| crystal | case | theory | remark | shift in the top-electrode electron injection barrier, referenced to the stoichiometric interface [eV] |
|---|---|---|---|---|
| a shorted capacitor of polar (Pca21) Hf0.5Zr0.5O2 (001) between W(110) electrodes | 8 cation planes thick, ordered alloy, bcc W strained to fit the film, abrupt single-domain model, polarization counted from cubic fluorite, with Al in place of all the outermost cations and 1/2 O removed for each outermost cation at its top interface, polarized away from the top interface | LDA on r²SCAN+rVV10 geometries | not checked against measurements | 0.81 |
| a shorted capacitor of polar (Pca21) Hf0.5Zr0.5O2 (001) between RuAl(110) electrodes | 8 cation planes thick, ordered alloy, CsCl-type RuAl strained to fit the film, abrupt single-domain model, polarization counted from cubic fluorite, with 1 O added for each outermost cation at its top interface, polarized toward the top interface | RPBE on r²SCAN+rVV10 geometries | not checked against measurements | -0.13 |